- NbCsRb2Se4 in I-42m: SevenNet-0 (machine-learned potential) (remark: doubtful: it relaxed to a cell whose proportions differ from the given one's by over 8%) elastic constant C44 1.15 GPa, Poisson's ratio (Hill) 0.446, longitudinal wave velocity of the polycrystalline aggregate 2.089 km s⁻¹, S-wave velocity of the polycrystalline material 0.650 km s⁻¹, elastic Debye temperature θ_D 60.35 K
- InNiPdSc in F-43m: optPBE-vdW elastic constant C44 58.57 GPa, Poisson's ratio (Hill) 0.347, longitudinal wave velocity of the polycrystalline aggregate 4.596 km s⁻¹, S-wave velocity of the polycrystalline material 2.224 km s⁻¹, elastic Debye temperature θ_D 290.0 K
- Zn3CdBe4S8 in P3m1: PET-MAD-S 1.6 (machine-learned potential) elastic constant C44 33.36 GPa, Poisson's ratio (Hill) 0.285, longitudinal wave velocity of the polycrystalline aggregate 6.139 km s⁻¹, S-wave velocity of the polycrystalline material 3.367 km s⁻¹, elastic Debye temperature θ_D 429.6 K
- Cu3Ni2Zr in P6/mmm: PET-OMat-S (machine-learned potential) elastic constant C44 56.38 GPa, Poisson's ratio (Hill) 0.316, longitudinal wave velocity of the polycrystalline aggregate 5.305 km s⁻¹, S-wave velocity of the polycrystalline material 2.751 km s⁻¹, elastic Debye temperature θ_D 385.8 K
- TiSn2S5Se in P3m1: MACE-MPA-0+D3(BJ) (machine-learned potential) elastic constant C44 10.55 GPa, Poisson's ratio (Hill) 0.245
- FeCrV4 in P4/mmm: PET-OMat-S (machine-learned potential) elastic constant C44 50.47 GPa, Poisson's ratio (Hill) 0.356, longitudinal wave velocity of the polycrystalline aggregate 6.419 km s⁻¹, S-wave velocity of the polycrystalline material 3.034 km s⁻¹, elastic Debye temperature θ_D 438.1 K
- GaB2P3 in P3m1: DFT-PBEsol elastic constant C44 78.41 GPa, Poisson's ratio (Hill) 0.217, estimated Vickers hardness (empirical correlation) 12.97 GPa, longitudinal wave velocity of the polycrystalline aggregate 8.120 km s⁻¹, S-wave velocity of the polycrystalline material 4.879 km s⁻¹, elastic Debye temperature θ_D 664.5 K
- PtBa2Se in R-3m: PET-MAD-S 1.6+D3(BJ) (machine-learned potential) elastic constant C44 31.32 GPa, Poisson's ratio (Hill) 0.264, longitudinal wave velocity of the polycrystalline aggregate 3.276 km s⁻¹, S-wave velocity of the polycrystalline material 1.856 km s⁻¹, elastic Debye temperature θ_D 189.9 K
- Zn2HfMg in Fm-3m: HSE12 elastic constant C44 70.64 GPa, Poisson's ratio (Hill) 0.244, longitudinal wave velocity of the polycrystalline aggregate 4.479 km s⁻¹, S-wave velocity of the polycrystalline material 2.607 km s⁻¹, elastic Debye temperature θ_D 331.6 K
- PbRhTa in F-43m: DFT-PBEsol elastic constant C44 60.79 GPa, Poisson's ratio (Hill) 0.342, longitudinal wave velocity of the polycrystalline aggregate 4.268 km s⁻¹, S-wave velocity of the polycrystalline material 2.092 km s⁻¹, elastic Debye temperature θ_D 258.2 K
- Mg4PdAl in I422: EAM (force field) elastic constant C44 26.74 GPa, Poisson's ratio (Hill) 0.429
- ZnIn2Zr3 in P4/mmm: PET-OMat-S (machine-learned potential) elastic constant C44 67.71 GPa, Poisson's ratio (Hill) 0.333, longitudinal wave velocity of the polycrystalline aggregate 4.309 km s⁻¹, S-wave velocity of the polycrystalline material 2.157 km s⁻¹, elastic Debye temperature θ_D 261.1 K
- Cu3Co2Pt in P-6m2: MACE-MPA-0 (machine-learned potential) elastic constant C44 41.36 GPa, Poisson's ratio (Hill) 0.342, longitudinal wave velocity of the polycrystalline aggregate 4.639 km s⁻¹, S-wave velocity of the polycrystalline material 2.273 km s⁻¹, elastic Debye temperature θ_D 327.5 K
- Lu4C3 in I-43d: DFT-PBEsol elastic constant C44 43.32 GPa, Poisson's ratio (Hill) 0.301, longitudinal wave velocity of the polycrystalline aggregate 3.814 km s⁻¹, S-wave velocity of the polycrystalline material 2.034 km s⁻¹, elastic Debye temperature θ_D 273.1 K
- CdMg3Ge8 in R-3m: MACE-MPA-0 (machine-learned potential) elastic constant C44 13.40 GPa, highest Gamma-point phonon wavenumber of the calculated cell 213.8 cm⁻¹, MgGe2–CdGe2 mixing energy (R-3m endmembers as reference) 5.443 meV per atom, Poisson's ratio (Hill) 0.353, longitudinal wave velocity of the polycrystalline aggregate 3.831 km s⁻¹, S-wave velocity of the polycrystalline material 1.827 km s⁻¹
- Sn2GeSi in R3m: PET-OMAD-S (machine-learned potential) elastic constant C44 24.84 GPa, Poisson's ratio (Hill) 0.280, estimated Vickers hardness (empirical correlation) 4.204 GPa, longitudinal wave velocity of the polycrystalline aggregate 4.243 km s⁻¹, S-wave velocity of the polycrystalline material 2.344 km s⁻¹, elastic Debye temperature θ_D 257.0 K
- TiBaP2O8 in P-3m1: SevenNet-0+D3(BJ) (machine-learned potential) elastic constant C44 40.55 GPa, Poisson's ratio (Hill) 0.268, longitudinal wave velocity of the polycrystalline aggregate 5.917 km s⁻¹, S-wave velocity of the polycrystalline material 3.333 km s⁻¹, elastic Debye temperature θ_D 455.4 K
- Cd2RbCsP2 in P4mm: PET-MAD-S 1.6+D3(BJ) (machine-learned potential) elastic constant C44 13.67 GPa, Poisson's ratio (Hill) 0.243, longitudinal wave velocity of the polycrystalline aggregate 3.217 km s⁻¹, S-wave velocity of the polycrystalline material 1.874 km s⁻¹, elastic Debye temperature θ_D 204.0 K
- Na2CsAs in R-3m: DFT-PBEsol elastic constant C44 5.49 GPa, Poisson's ratio (Hill) 0.204, longitudinal wave velocity of the polycrystalline aggregate 2.847 km s⁻¹, S-wave velocity of the polycrystalline material 1.737 km s⁻¹, elastic Debye temperature θ_D 177.4 K
- Zn2Cu4Y in I4/mmm: SevenNet-0 (machine-learned potential) elastic constant C44 21.37 GPa, Poisson's ratio (Hill) 0.380, longitudinal wave velocity of the polycrystalline aggregate 4.327 km s⁻¹, S-wave velocity of the polycrystalline material 1.904 km s⁻¹, elastic Debye temperature θ_D 259.2 K
- In2CuAgTe4 in I-42m: DFT (LDA) elastic constant C44 24.84 GPa, Poisson's ratio (Hill) 0.354, longitudinal wave velocity of the polycrystalline aggregate 3.572 km s⁻¹, S-wave velocity of the polycrystalline material 1.699 km s⁻¹, elastic Debye temperature θ_D 182.1 K
- SnIr3V2 in P4/mmm: DFT-HSE06 (remark: doubtful: the cell is unstable against strain in DFT) elastic constant C44 5.64 GPa, Poisson's ratio (Hill) 0.430
- ZrTi3Au4 in P4mm: PET-MAD-S 1.6 (machine-learned potential) elastic constant C44 84.88 GPa, Poisson's ratio (Hill) 0.311, longitudinal wave velocity of the polycrystalline aggregate 4.111 km s⁻¹, S-wave velocity of the polycrystalline material 2.155 km s⁻¹, elastic Debye temperature θ_D 275.1 K
- Ca2AgSn in Fm-3m: DFT-r2SCAN elastic constant C44 35.20 GPa, Poisson's ratio (Hill) 0.308
- Pt2CoSc3 in P4/mmm: SevenNet-0 (machine-learned potential) elastic constant C44 23.04 GPa, Poisson's ratio (Hill) 0.444
- Ga4AlAsBi4 in R3m: PET-OMAD-S (machine-learned potential) elastic constant C44 17.73 GPa, Poisson's ratio (Hill) 0.302, longitudinal wave velocity of the polycrystalline aggregate 3.202 km s⁻¹, S-wave velocity of the polycrystalline material 1.705 km s⁻¹, elastic Debye temperature θ_D 182.7 K
- AlZnCuBa in R3m: PET-MAD-S 1.6 (machine-learned potential) elastic constant C44 13.55 GPa, Poisson's ratio (Hill) 0.287, longitudinal wave velocity of the polycrystalline aggregate 3.999 km s⁻¹, S-wave velocity of the polycrystalline material 2.186 km s⁻¹, elastic Debye temperature θ_D 250.6 K
- RuSr2N2 in I4/mmm: DFT-PBEsol elastic constant C44 31.34 GPa, Poisson's ratio (Hill) 0.291, longitudinal wave velocity of the polycrystalline aggregate 4.725 km s⁻¹, S-wave velocity of the polycrystalline material 2.566 km s⁻¹, elastic Debye temperature θ_D 321.4 K
- Al2CuMo in P4/mmm: SevenNet-l3i5 (machine-learned potential) elastic constant C44 78.56 GPa, Poisson's ratio (Hill) 0.370, longitudinal wave velocity of the polycrystalline aggregate 6.167 km s⁻¹, S-wave velocity of the polycrystalline material 2.805 km s⁻¹, elastic Debye temperature θ_D 387.7 K
- PdPtNiSi3 in R3m: PET-OMat-S (machine-learned potential) elastic constant C44 55.42 GPa, Poisson's ratio (Hill) 0.403, longitudinal wave velocity of the polycrystalline aggregate 4.597 km s⁻¹, S-wave velocity of the polycrystalline material 1.855 km s⁻¹, elastic Debye temperature θ_D 253.1 K
- Cd5SSe2Te2 in R3m: DFT-PBEsol elastic constant C44 12.58 GPa, Poisson's ratio (Hill) 0.361, longitudinal wave velocity of the polycrystalline aggregate 3.456 km s⁻¹, S-wave velocity of the polycrystalline material 1.611 km s⁻¹, elastic Debye temperature θ_D 174.4 K
- AlPtCoMn in F-43m: DFT-HSE06 elastic constant C44 113.2 GPa, largest atomic spin magnetic moment 3.972 μB, Poisson's ratio (Hill) 0.276, longitudinal wave velocity of the polycrystalline aggregate 5.026 km s⁻¹, S-wave velocity of the polycrystalline material 2.795 km s⁻¹, elastic Debye temperature θ_D 388.0 K